| Compound | System | Functional | Remark | ΔG at 25 °C [kJ/mol] |
|---|---|---|---|---|
| aqueous reaction H5FO9Si6 (SMILES F[Si]12O[SiH]3O[SiH]4O[SiH](O3)O[SiH](O[SiH](O4)O1)O2) + H2O → H7FO10Si6 (SMILES O[SiH]1O[SiH]2O[SiH](O1)O[SiH]1O[SiH](O2)O[Si](O)(F)O1) | in pure water, 1 M undissociated molecules, continuum solvation only | DLPNO-CCSD(T)/CBS//B3LYP-D4 plus ωB97M-V/SMD solvation | checked against only a few measurements | 9.4 |
| process SiF(SiH3)3 + S(O)2(OH)(OOH) → SiF(SiH3)2(OSiH3) + H2SO4 in the aqueous phase | in pure water, 1 M undissociated molecules, continuum solvation only | PBE0-D3(BJ)/SMD//B3LYP-D4 | checked against only a few measurements | -512.5 |
| process SiF3(SiH3) + NH2OH → SiF3(ONH2) + SiH4 in the aqueous phase | in pure water, 1 M undissociated molecules, continuum solvation only | DLPNO-CCSD(T)/CBS//B3LYP-D4 plus ωB97M-V/SMD solvation | checked against only a few measurements | -102.1 |